Q: What does DD-RSH-CAM give for P on Se's site in MgZnSe2 (P-4m2) (an ordered alloy)?
A: The d$_{NN}$(P–Zn) at q = 0 is 2.36 angstrom and the off-centre displacement of the P atom at charge 0 is 0.14 angstrom.